Simulation summary

formula, symmetry, system, method, remark, result
bare m-HfO2(-111) surface, -, "Cl atom (in Cl2Si; bonded to Si, and to Hf of the surface) of the adsorbed product of the step SiCl3* → SiCl2* + Cl* (earlier: Si2Cl6 dissociates at its bond to SiCl3; SiCl3 = trichlorosilyl), surface coverage 0.76 nm⁻²", r²SCAN on r²SCAN+rVV10 geometries, the product may have lower forms, Bader atomic charge q(Cl) in the electronic ground state -0.75 e; q_Bader(Cl) with the core hole (hole charge included) -0.01 e; core-hole-induced increase in the adsorbate's Bader electron count (overestimates CT) 0.19
moly disilicide (MoSi2), -, "ledge along [1-11] on the (110)-oriented surface, C11b structure, unreconstructed, one layer high", RPBE on rescaled PBEsol geometries, the same calculation in r2SCAN+rVV10 missed its lab check, isolated-ledge energy per unit length extrapolated from vicinal surfaces with 5.9–13.7 Å wide terraces 86.0 meV/Å
α-Al2O3, R-3c, "Y on Al's site next to a vacancy of O, net spin 1 μB at charge +1 and 0 μB at charge 0", DFT-r2SCAN, "such barriers missed their lab check, and real ones can be far lower", "classical thermal barrier for electron capture from the 1D configuration-coordinate model, starting charge state +1 0.97 eV; Marcus-theory energy barrier to electron capture, initial charge +1 0.82 eV; Eb,p (classical, CC diagram, q = 0 before capture) 0.89 eV; Marcus barrier for valence-band hole capture by the 0 charge state 0.86 eV"
zircon-type hafnium(IV) silicate, -, "N(O)–Si(Hf), charge 0, spin 1/2, about Cs symmetry, nucleus: Si with 5 O at 1.80 to 2.00 Å, 1 N at 1.93 Å and 1 Si at 2.61 Å, part of the defect, 1.93 Å from the atom with the most spin", PBEsol on HSE06 geometries, the isotropic part lacks core polarization, ²⁹Si isotropic hyperfine coupling constant 41.0 MHz; b(²⁹Si) (A∥ = a + 2b) 0.95 MHz
reaction Al(acac)I* → AlI* + acac* on Al-terminated NiAl(100), -, acac: acetylacetonate, harmonic transition-state theory on optB88-vdW//rev-vdW-DF2, the same calculation in rev-vdW-DF2 missed its lab check on barriers, "log₁₀ of the forward rate constant kf (s⁻¹) at 200 °C 3.2; log₁₀ of the forward rate constant kf (s⁻¹) at 300 °C 5.1; log₁₀ of the forward rate constant kf (s⁻¹) at 400 °C 6.4; log10(k_rev/s⁻¹) at 300 °C, per site at unit coverages 5.2"
first TS of aqueous HO2⁻-mediated Si-Si bond oxidation in the silicon model cluster Si(SiH3)(OH)2-SiH3, -, "4 further explicit waters, etchant at 1 mol/L, multistep oxidation; at this point: Si-O forms", B3LYP-D4/C-PCM, -, d(Si–Si) for the bond to the leaving group 2.346 Å; absolute value of the imaginary frequency 64 cm-1; forming Si–O bond distance 2.310 Å; angle between the forming bond and the leaving-group bond 77 degrees
layered hexagonal (held flat) AlN with Be on 8.33% of the cation sites and Ge on 8.33% of the cation sites, -, "stress-free, one quasi-random Al40Be4Ge4N48 cell", HSE06 on r²SCAN+rVV10 geometries, not checked against measurements, energy referenced to the wurtzite polymorph 255.1 meV per formula unit
a free-standing (100) film of 6 cation layers cut from β (C2/m) Ga2O3, -, "indexed on a 12.2 × 3.0 × 5.8 Å cell, 2×1 cell, bare, doped with 1 Sn for Ga and 1 N for O per 35 Å² cell, dopants in the middle layers", one-shot HSE06 on r²SCAN+rVV10 orbitals and geometries, not checked against measurements; the k-mesh can miss a band edge, ionisation energy I measured to the upper of the slab's two vacuum levels 7.84 eV; ionization energy (IE) on the side with the lower vacuum energy 7.68 eV; electron affinity of the surface with the higher vacuum level 4.27 eV; electron affinity of the surface with the lower vacuum level 4.10 eV; computed bandgap energy (counting any surface states) 3.58 eV
InGaZnO4, P2/m, "W on In's site next to Zn on Ga's site, Ga and Zn ordered in rows, charge 0, spin 1, on the In site with 6 O at a mean 2.19 Å, about Cs symmetry, nucleus: In with 6 O at 2.14 to 2.21 Å, 3.32 Å from the atom with the most spin, mean of 2 alike", r²SCAN on HSE06 geometries, sensitive to the k-mesh; the isotropic part lacks core polarization, indium-115 isotropic HFC constant 353 MHz; b(¹¹⁵In) (A∥ = a + 2b) 2.88 MHz
NbP, I41md, "NbAs-type structure, in tension along [001], other stresses relaxed", RPBE, the same calculation in r2SCAN missed its lab check, ideal tensile strength (first maximum of the true stress) 33.0 GPa
gaseous Sn(O)Me2, -, name: dimethyloxotin, binary-encounter-Bethe (BEB) theory on G0W0 levels//ωB97X-D3(BJ), not checked against measurements, Maxwellian-averaged ionization rate coefficient at an electron temperature of 2 eV 4.5e-16 m³/s; Maxwellian-averaged ionization rate coefficient at an electron temperature of 3 eV 3.2e-15 m³/s; Maxwellian-averaged ionization rate coefficient at an electron temperature of 5 eV 1.9e-14 m³/s; Maxwellian-averaged ionization rate coefficient at an electron temperature of 10 eV 9.3e-14 m³/s
"adsorbed CH2CHCH2 on IrAl(110) (mixed Al/Ir termination, Al precoverage 3.9 nm⁻²)", -, A = 1.02 nm², optB88-vdW//rev-vdW-DF2, the same calculation in rev-vdW-DF2 missed its lab check on clean surfaces, formation energy referenced to gas-phase CH4 and H2 1.51 eV; coverage-induced change in adsorption energy from the clean surface (positive if weaker) -0.50 eV